First-principles data

| crystal | case | functional | remark | BE(Zr 3d5/2) relative to E_vac of the surface prior to adsorption (single-line experimental calibration) [eV] |
|---|---|---|---|---|
| surface-hydroxylated m-ZrO₂(1̄11) (4.5 OH_br/nm²) | surface Zr atom (bonded to 6 O, and to F of the adsorbate; 1.6 Å below the adsorbate-free surface's top heavy atom) beside intact adsorbed octafluorocyclobutane, adsorption density 0.75 nm⁻² | r2SCAN ΔSCF on r2SCAN+rVV10 geometries | its lab check passed, but had no case like this; its calibration, in a metal, may not carry over; less sure for a transition metal in a compound | 185.88 |